First-principles data

CaHfNbIr₂ in I-4m2
functional: DFT (r2SCAN)
mean Bader charge (Ca): 1.41 e
mean Bader charge (Hf): 1.53 e
mean Bader charge (Nb): 1.10 e
mean Bader charge (Ir): -2.03 e

C₁₂H₁₂CdO₆ in C222₁
functional: r2SCAN+rVV10
electron mass (along a): 2.0 m_e
electron mass (along c): 2.5 m_e
electron mass (along b): 46 m_e

Sc2NiCu in P4/mmm
functional: DFT (r2SCAN)
interband ε2 (3 eV): 8.2
interband ε2 (5 eV): 8.5

Sr₂Ti₂O₅ in C2/m
functional: r2SCAN+U
field gradient Vzz (Sr): -3.76 ×10²¹ V/m²
field gradient's asymmetry (Sr): 0.45
quadrupole coupling size (Sr): 27.7 MHz
highest NQR line (Sr): 4.55 MHz

Pt₅Cu₆Au in Cmmm
functional: DFT (r2SCAN)
unscreened plasma energy of free electrons: 6.04 eV
least unscreened plasma energy over polarisations: 5.36 eV
plasmonic quality −ε1/ε2 at 633 nm: 0.58
sunlight absorbed by an opaque piece: 32 %
daylight through a 10 nm film: 27 %
width of hyperbolic range: 0.00 eV

Mg₅Ag₆Ga in Immm
functional: DFT (r2SCAN)
absorption of a small sphere in water (400 to 700 nm): 12 μm²/μm³
absorption of a small sphere in water (700 to 1350 nm): 4.0 μm²/μm³

Rb₂BaCdF₆ in P2₁/c
functional: DFT (r2SCAN)
energy above hull: 55 meV/atom
cohesive energy: 4.12 eV/atom
density: 4.46 g/cm³

Y₂ScRhGa₃Si₂ in Amm2
functional: DFT (r2SCAN)
states at the Fermi level per eV per atom of its element (Y 4d): 0.38
states at the Fermi level per eV per atom of its element (Sc 3d): 0.50
states at the Fermi level per eV per atom of its element (Rh 4d): 0.21
states at the Fermi level per eV per atom of its element (Ga 4s): 0.010
states at the Fermi level per eV per atom of its element (Ga 4p): 0.13
states at the Fermi level per eV per atom of its element (Si 3p): 0.074

EuRuSn₃ in Pm-3n
functional: DFT (r2SCAN)
volume: 23.4 Å³ per atom

C₄H₁₂F₆N₂Si in C2/c
functional: r2SCAN+rVV10
electrons per atom (filled shells, N 2p): 3.8
band centre from the valence band top (filled shells, N 2p): -5.56 eV
electrons per atom (filled shells, H 1s): 0.6
band centre from the valence band top (filled shells, H 1s): -4.19 eV
electrons per atom (filled shells, Si 3p): 0.6
band centre from the valence band top (filled shells, Si 3p): -3.87 eV

Sc3PdCu8 in P3m1
functional: DFT (r2SCAN)
interband ε2 (0.5 eV): 102
interband ε2 (0.75 eV): 72
interband ε2 (1 eV): 42
interband ε2 (1.25 eV): 29
interband ε2 (1.5 eV): 18
interband ε2 (2 eV): 16

Ba₃Pd₄Al₂ in C2/m
functional: DFT (r2SCAN)
elastic constant (C44): 19.9 GPa
elastic constant (C55): 12.3 GPa
elastic constant (C66): 15.1 GPa
elastic constant (C15): -5.3 GPa
elastic constant (C25): -2.3 GPa
elastic constant (C35): -5.4 GPa

Sc₂InGe in P2₁/m
functional: DFT (r2SCAN)
colour CIELAB (L*): 74
colour CIELAB (a*): -1
colour CIELAB (b*): 3
colour CIELAB (C*): 3

Cs2FeAlSe4 in C2
functional: r2SCAN+rVV10
volume: 33.0 Å³ per atom

ScRhCu₄ in F-43m
functional: DFT (r2SCAN)
plasma frequency: 3.95 eV
rms Fermi velocity: 3.70 ×10⁵ m/s
resistivity times mean free path: 12.6 ×10⁻¹⁶ Ω m²

Sc₃SbTe₂ in C2/c
functional: r2SCAN+rVV10
nearest neighbours (Sc–Sb): 2.86 Å
nearest neighbours (Sc–Te): 2.93 Å

Nb₁₂SnSb₃ in Pmmm
functional: DFT (r2SCAN)
resistivity times mean free path along worst axis: 26.5 ×10⁻¹⁶ Ω m²

YCuAuIn in F-43m
functional: DFT (r2SCAN)
states at Fermi level with spin-orbit coupling: 0.37 per eV per atom

Ac2Au4ZnSi3 in P-4m2
functional: DFT (r2SCAN)
interband ε2 (0.5 eV): 81
interband ε2 (0.75 eV): 32
interband ε2 (1 eV): 22
interband ε2 (1.25 eV): 17
interband ε2 (1.5 eV): 14
interband ε2 (2 eV): 16

LiTbO₂ in Pnma
functional: DFT (r2SCAN)
nearest neighbours (Li–O): 1.90 Å
nearest neighbours (Tb–O): 2.22 Å

Eu2CuGe4O12 in P-1
functional: r2SCAN+U
electrons per atom (filled shells, Ge 4s): 0.5
band centre from the valence band top (filled shells, Ge 4s): -7.61 eV
electrons per atom (filled shells, Ge 4p): 1.0
band centre from the valence band top (filled shells, Ge 4p): -4.41 eV
electrons per atom (filled shells, O 2p): 5.0
band centre from the valence band top (filled shells, O 2p): -2.65 eV

GeTe2 in I-42d
functional: r2SCAN+rVV10
hole mass (in the ab plane): 0.58 m_e
hole mass (along c): 0.32 m_e

LaNpTe6 in Amm2
functional: r2SCAN+rVV10
states at Fermi level with spin-orbit coupling: 0.48 per eV per atom

CsInPu₂Cl₈ in P2/m
functional: r2SCAN+rVV10
energy above hull: 108 meV/atom
cohesive energy: 3.92 eV/atom
density: 4.17 g/cm³
formation energy with spin-orbit coupling: -2.120 eV/atom

Ba3Pb2TeO9 in P-1
functional: DFT (r2SCAN)
energy above hull: 2 meV/atom
cohesive energy: 4.68 eV/atom
density: 7.54 g/cm³
formation energy with spin-orbit coupling: -1.998 eV/atom

ordered Rb₀.₃₇₅K₀.₆₂₅Cl in R-3m
functional: r2SCAN+rVV10
distance to the next valence band: 0.00 eV

CaFeBN in P4/nmm
functional: DFT (r2SCAN)
mean Bader charge (Ca): 1.47 e
mean Bader charge (Fe): 0.14 e
mean Bader charge (B): 0.49 e
mean Bader charge (N): -2.10 e

CuNbO₃ in Pnma
functional: DFT (r2SCAN)
field gradient Vzz (Cu): 6.32 ×10²¹ V/m²
field gradient's asymmetry (Cu): 0.84
quadrupole coupling size (Cu): 33.6 MHz
highest NQR line (Cu): 18.7 MHz
field gradient Vzz (Nb): -3.17 ×10²¹ V/m²
field gradient's asymmetry (Nb): 0.62

In2Se5 in Cc
functional: hybrid DFT (HSE06)
calculated least direct gap: 1.97 eV
calculated band gap with spin-orbit coupling: 1.88 eV

KNaP3 in Fmmm
functional: r2SCAN shifted to the HSE06 gap
calculated onset above band gap: 0.59 eV
onset of direct absorption at 10 per μm: 1.73 eV
direct absorption at 589 nm: 26 per μm
efficiency of an ideal solar cell 0.5 μm thick by direct absorption: 16.9 %

MnS2 in Fd-3m
functional: DFT (r2SCAN)
interband ε2 (3 eV): 11
interband ε2 (5 eV): 5.7

α-cobalt(II) orthosilicate
functional: r2SCAN+U shifted to the HSE06 gap
refractive index at 589 nm (along a): 1.84
refractive index at 589 nm (along b): 1.86
refractive index at 589 nm (along c): 1.87
measured: Co2SiO4 (beta (modified spinel), Imma): refractive index = 1.91 (at 589 nm, least principal value), refractive index = 1.95 (at 589 nm, greatest principal value)